Computed values

CoPt2Ge4 (space group C2/m), (110) surface, 9.5 Å film
functional: HSE12
work function Φ: 4.6 eV

BiZrHf (space group I4mm), (110) surface, d_slab = 5.3 Å
functional: r²SCAN+SOC
work function Φ: 3.9 eV